[r2SCAN ΔSCF on r2SCAN+rVV10 geometries] clean TiN(100) (remark: its lab check passed, but had no case like this; its calibration, in a metal, may not carry over): core-level Ti 2p3/2 binding energy (interior line, in the bulk, from the Fermi level, calibrated to one measured line) = 454.73 eV
[RPBE ΔSCF on r2SCAN+rVV10 geometries] clean (001)-oriented C54 TiSi2 surface, surface Ti atom (bonded to 8 Si, and to Xe of the adsorbate; 0.1 Å below the adsorbate-free surface's top heavy atom) beside reacted XeF2 (split into Xe (on Ti) and 2 × F (on Ti)), coverage 0.64 per nm² (remark: its lab check passed, but had no case like this; the thin slab distorts; the surface is metastable, as it has a lower form; its calibration, in a metal, may not carry over; other products may be lower): core-level Ti 2p3/2 binding energy (from the Fermi level, calibrated to one measured line) = 453.71 eV